Computed values

pseudomorphic Al$_{0.25}$Ga$_{0.75}$N/GaN(0001), mean line of the regular Ga atoms inside the GaN in a stack | PBEsol on HSE06 geometries (remark: one small model of the interface; the alloy is an ordered stand-in) | 1σ site-to-site variation in initial-state ΔBE(Ga 2p) 0.02 eV